Computed values

| Formula | Space group | Case | Functional | Remark | Computed band gap [eV] | experimental value |
|---|---|---|---|---|---|---|
| MnBPb | P21/m | - | HSE | - | 0.0 | - |
| SrHfO₃ | Cmcm | +2% uniaxial strain along [100], other dimensions held | HSE | - | 4.9 | unstrained SrHfO3 (cubic perovskite, Pm-3m): band gap = 6.1 eV |
| ScNbCo₄ | F-43m | - | r²SCAN | - | 0.0 | - |
| Ti2HfC | P63/mmc | - | HSE | - | 0.0 | - |
| C₂H₆Cl₅SeTa | Cmc2₁ | +2% biaxial strain in the (001) plane, other dimensions held | HSE06+D3 | - | 3.4 | - |
| Mn₂Fe₃Co₂Ni₃ | P4/mmm | - | HSE | - | 0.0 | - |
| Sr3ZnO4 | Amm2 | - | evGW0@r2SCAN | - | 3.4 | - |
| SrNi₃B | Imma | - | r²SCAN | - | 0.0 | - |
| CoAg₇ | Fm-3m | - | rVV10 | not the ground state | 0.0 | - |
| MgHgBeS3 | P3m1 | - | HSE06@PBE | - | 2.1 | - |
| NaLaNiCuAs2 | P-6m2 | +1.6% biaxial strain in the (0001) plane, other dimensions held | HSE | - | 0.0 | - |
| Na₂AgTl₃S₆ | C2/m | +2.25% biaxial strain in the (001) plane | vdW-DF-C09 | doubtful: the gap is so narrow that the bands may be crossed or inverted | 0.1 | - |